First-principles data

According to HSEsol, BaZn2Al2Ga3 (space group Cm) (remark: doubtful: it includes the strain energy of another functional's geometry) has a ΔE_mix vs. Immm BaZn2Al5 and Immm BaZn2Ga5 of -7.240 meV per atom.